DFT results

*WO$_{2}$I$_{2}$ → *WO$_{2}$I + *I over W(110) / rev-vdW-DF2 / breaking W-I bond distance at the TS: 3.43 Å / magnitude of the imaginary frequency at the transition state in the rigid-slab approximation: 43 cm-1 / q$_{Bader}$(ads) at the TS: -1.57 e / ZPE correction to E$_{a}$,fwd: -0.01 eV